{"compound": "α-cristobalite SiO2(101) surface with a coverage of 4.9 Cl/nm²", "system": "etch step (*O)2SiCl2 + HCl(g) + H2O(g) → (*O)SiCl3 + *OH + H2O(g) (HCl breaking the Si-O back bond, with H2O as the proton's relay; once the site has reacted with 1 HCl), 1.63 nm² surface cell", "method": "r²SCAN+rVV10", "zero-point vibrational energy (ZPVE) correction to the barrier height from the adsorbed state [eV]": 0.06, "zero-point correction to the barrier measured from the separated reactants [eV]": 0.18, "zero-point correction ΔE_ZPE to the adsorption energy of the co-adsorbed reactant pair [eV]": 0.12, "zero-point energy correction to the reaction energy from separated reactants to separated products [eV]": 0.12}